Simulation summary

Within r2SCAN, a magnesium dopant on an aluminum site (MgAl) (next to 4 Sb) in GaAl2PSb2 (space group P3m1, no. 156) (1 in 18) is found to have a lattice constant a of 4.199 Å, a c-axis length of 10.38 Å, an average bond length at the dopant site (4 nearest neighbors) of 2.711 Å and a volumetric strain based on volume per atom of 0.266 %.
A (101) film of Ti2Ni (about 14 Å thick ({310} on the underlying cubic axes), with Zr for the outermost Ti) was studied in HSE06, where its electronic DOS in a window of about ±0.2 eV centered on the Fermi energy equals 0.621 states/eV per atom.